DFT results

Calculations on Zn2RuMg (P4/mmm) with r²SCAN yield a resistivity times mean free path along worst axis of 16.1 ×10⁻¹⁶ Ω m² and a spin polarisation of current of 13 %.
With r²SCAN, we obtain for TiNbZn (C2/m) a resistivity times mean free path along worst axis of 28.3 ×10⁻¹⁶ Ω m².
Calculations on Nb3SnS6 (P63/mcm) with r²SCAN yield a resistivity times mean free path along worst axis of 724 ×10⁻¹⁶ Ω m².
Calculations on In3CoLa3Si2 (P-62m) with r²SCAN yield a resistivity times mean free path along worst axis of 54.1 ×10⁻¹⁶ Ω m².
Calculations on Sn2BiTe3 (Immm) with r2SCAN+rVV10 yield a resistivity times mean free path along worst axis of 31.9 ×10⁻¹⁶ Ω m².
With r²SCAN, we obtain for BaSrAg2 (Amm2) a resistivity times mean free path along worst axis of 28.1 ×10⁻¹⁶ Ω m².
Calculations on Zn2Pt5Mg (I4/mmm) with r²SCAN yield a resistivity times mean free path along worst axis of 27.8 ×10⁻¹⁶ Ω m².
Calculations on Pd2ZrP2 (P-3m1) with r²SCAN yield a resistivity times mean free path along worst axis of 9.72 ×10⁻¹⁶ Ω m².
With r²SCAN, we obtain for Sn5Zn2Ca5 (Immm) a resistivity times mean free path along worst axis of 46.0 ×10⁻¹⁶ Ω m².
With r2SCAN+U, we obtain for Mn3MgLa4O12 (P-1) a resistivity times mean free path along worst axis of 125 ×10⁻¹⁶ Ω m² and a spin polarisation of current of 100 %.
Calculations on Ir2Ac4Se (R-3m) with r2SCAN+rVV10 yield a resistivity times mean free path along worst axis of 315 ×10⁻¹⁶ Ω m².
With r²SCAN, we obtain for InPd6Sr2P (Pmmn) a resistivity times mean free path along worst axis of 30.6 ×10⁻¹⁶ Ω m².
Calculations on Ru5Hf4Sc (P4/mmm) with r²SCAN yield a resistivity times mean free path along worst axis of 23.7 ×10⁻¹⁶ Ω m².
With r²SCAN, we obtain for In3ZnCa2 (Pmm2) a resistivity times mean free path along worst axis of 27.3 ×10⁻¹⁶ Ω m².
With r²SCAN, we obtain for In4Mg3Y2 (Cmce) a resistivity times mean free path along worst axis of 35.9 ×10⁻¹⁶ Ω m².
Calculations on ReLiBr6 (C2/m) with r2SCAN+rVV10 yield a resistivity times mean free path along worst axis of 190 ×10⁻¹⁶ Ω m² and a spin polarisation of current of 100 %.
With r²SCAN, we obtain for Au2LaGeSi (I4mm) a resistivity times mean free path along worst axis of 18.2 ×10⁻¹⁶ Ω m².
Calculations on Al2Au8Mg (C2/m) with r²SCAN yield a resistivity times mean free path along worst axis of 17.8 ×10⁻¹⁶ Ω m².
With r²SCAN, we obtain for InMnPd2 (P4/mmm) a resistivity times mean free path along worst axis of 15.1 ×10⁻¹⁶ Ω m².
With r²SCAN, we obtain for SnCo2LaN (Cmcm) a resistivity times mean free path along worst axis of 40.4 ×10⁻¹⁶ Ω m².
With r²SCAN, we obtain for Au2PdRhBa8 (P2/m) a resistivity times mean free path along worst axis of 59.7 ×10⁻¹⁶ Ω m².
Calculations on Mo3W2V3 (Immm) with r²SCAN yield a resistivity times mean free path along worst axis of 12.8 ×10⁻¹⁶ Ω m².
Calculations on MgCoAs (Pnma) with r²SCAN yield a resistivity times mean free path along worst axis of 79.7 ×10⁻¹⁶ Ω m².
Calculations on Sn6Co4Sc (I-42m) with r²SCAN yield a resistivity times mean free path along worst axis of 29.3 ×10⁻¹⁶ Ω m² and a spin polarisation of current of 37 %.
Calculations on BiCo5Zr12 (Immm) with r²SCAN yield a resistivity times mean free path along worst axis of 35.4 ×10⁻¹⁶ Ω m² and a spin polarisation of current of 56 %.
Calculations on Ir3Rh3W2 (Pm) with r²SCAN yield a resistivity times mean free path along worst axis of 12.9 ×10⁻¹⁶ Ω m².
Calculations on Co4Ge5 (P21/m) with r²SCAN yield a resistivity times mean free path along worst axis of 103 ×10⁻¹⁶ Ω m².
Calculations on Al3Au8Y3 (C2/m) with r²SCAN yield a resistivity times mean free path along worst axis of 27.0 ×10⁻¹⁶ Ω m².
With r²SCAN, we obtain for Al4AuPd3 (R3) a resistivity times mean free path along worst axis of 19.7 ×10⁻¹⁶ Ω m².
With r²SCAN, we obtain for Al4Sc5Y (P4/mmm) a resistivity times mean free path along worst axis of 49.3 ×10⁻¹⁶ Ω m² and a spin polarisation of current of 23 %.
With r²SCAN, we obtain for CuMg2Ge2 (C2/m) a resistivity times mean free path along worst axis of 25.5 ×10⁻¹⁶ Ω m².
Calculations on Al3Ga5Ba2 (Ibam) with r²SCAN yield a resistivity times mean free path along worst axis of 53.4 ×10⁻¹⁶ Ω m².